Simulation summary

Calculations on the magnesium interstitial ($\mathrm{Mg_{i}}$) in monoclinic GeP (space group C2/m) with the study of a defect (r²SCAN+rVV10, against HSE06's band edges) yield a defect's formation energy in mid-gap, under the growth that favours it of 2.24 eV and an interstitial's formation energy in mid-gap, from its element of 0.42 eV.